Computed values

crystal & space group & theory & result \\
\hline
RbTl$_{2}$CO$_{3}$F & P2$_{1}$/m, monoclinic & DFT-HSE06 & highest zone-centre vibration of the computed cell 1465 cm⁻¹ \\
delafossite LuAgO$_{2}$ & R$\bar{3}$m, rhombohedral & DFT-HSE06 & highest zone-centre vibration of the computed cell 620.0 cm⁻¹ \\
NiFBr & P2$_{1}$/m, monoclinic & rVV10 & highest zone-centre vibration of the computed cell 352.3 cm⁻¹; largest spin moment on one atom 1.531 μB \\
cubic BaZrO3 & Pm-3m & r2SCAN+D3(BJ)-ATM & highest zone-centre vibration of the computed cell 807.8 cm⁻¹ \\